Within r²SCAN, delta′-dititanium nitride (I41/amd, No. 141) is found to have a shear modulus of 115 GPa and a Young's modulus of 287 GPa.
Within r²SCAN, Ti4InAlN2 (Pmma, No. 51) is found to have a shear modulus of 113 GPa and a Young's modulus of 274 GPa.
Within r2SCAN+rVV10, ordered Mg0.125Cd0.875Se (F-43m, No. 216) is found to have a shear modulus of 15 GPa and a Young's modulus of 40 GPa.
Mn5SiB2 (I4/mcm, No. 140) was studied in r²SCAN, where its shear modulus equals 135 GPa and its Young's modulus equals 318 GPa.
Within r²SCAN, κ-Hf9W4Fe is found to have a shear modulus of 55 GPa and a Young's modulus of 147 GPa.
Within GGA-PBEsol, Ba2YCu3O7 (Pmmm) is found to have a shear modulus of 63 GPa and a Young's modulus of 162 GPa. As measured, it has a shear modulus of 38.9 GPa (207 K, bulk YBCO with microcracks) and a Young's modulus of 189 GPa (orthorhombic, 300 K, TSMG-textured, AFM force spectroscopy).
ZnGa2SiAs4 (I-4) was studied in r²SCAN, where its shear modulus equals 48 GPa and its Young's modulus equals 118 GPa.
Within r²SCAN, HfZnAl (Imma, No. 74) is found to have a shear modulus of 93 GPa and a Young's modulus of 223 GPa.
Within r²SCAN, Na2HgGeTe4 (I-42m, No. 121) is found to have a shear modulus of 7 GPa and a Young's modulus of 19 GPa.
Within r2SCAN+rVV10, ZnBe2Te3 (Cc, No. 9) is found to have a shear modulus of 36 GPa and a Young's modulus of 89 GPa.
Within r²SCAN, Mg2Ge3O8 (P4332, No. 212) is found to have a shear modulus of 63 GPa and a Young's modulus of 166.6 GPa.
Within r²SCAN, Mn5Al (Cmmm, No. 65) is found to have a shear modulus of 64 GPa and a Young's modulus of 149 GPa.
ScZr2N3 (C2/m, No. 12) was studied in r²SCAN, where its shear modulus equals 172 GPa and its Young's modulus equals 418 GPa.
Ca4GeO6 (R-3c, No. 167) was studied in r²SCAN, where its shear modulus equals 71 GPa and its Young's modulus equals 178 GPa.
Within r²SCAN, L12 TaRh3 (Pm-3m, No. 221) is found to have a shear modulus of 166 GPa and a Young's modulus of 417 GPa.
SbSiTe3 (R-3) was studied in r2SCAN+rVV10, where its shear modulus equals 14 GPa and its Young's modulus equals 35 GPa.
Within r2SCAN+rVV10, K2SiAs2 (Ibam, No. 72) is found to have a shear modulus of 12 GPa and a Young's modulus of 31 GPa.
GaV3O9 (C2/c, No. 15) was studied in r²SCAN, where its shear modulus equals 30 GPa and its Young's modulus equals 74 GPa.
NbV3O8 (Cm) was studied in r2SCAN+U, where its shear modulus equals 56 GPa and its Young's modulus equals 151 GPa.
Within r²SCAN, CaSc2O4 (calcium scandate) (Pnma, No. 62) is found to have a shear modulus of 92 GPa and a Young's modulus of 231 GPa.
Within r²SCAN, V2B (I4/mcm, No. 140) is found to have a shear modulus of 208 GPa and a Young's modulus of 490 GPa.
Cu5Sn2Te7 (C2, No. 5) was studied in r2SCAN+rVV10, where its shear modulus equals 21 GPa and its Young's modulus equals 57 GPa.
Ba4BiSbO (I4mm, No. 107) was studied in r2SCAN+rVV10, where its shear modulus equals 21 GPa and its Young's modulus equals 52 GPa.
Heusler Co2TiGe was studied in r²SCAN, where its shear modulus equals 99 GPa and its Young's modulus equals 256 GPa.